Simulation summary

| Crystal | Space group | System | Method | Volume [Å³/atom] |
|---|---|---|---|---|
| Sn2Pt3NiLa4 | Cm | (010)-plane biaxial strain: -1% | DFT (r2SCAN) | 24.5 |